Computed values

crystal	space group	theory	remark	energy of mixing from Ba2ZrPbO6 and Ba2HfPbO6 in the P4/mmm structure [meV/atom]
Ba₄HfZrPb₂O₁₂	I4/mmm, No. 139	HSE06	doubtful: it includes the strain energy of another functional's geometry	-0.215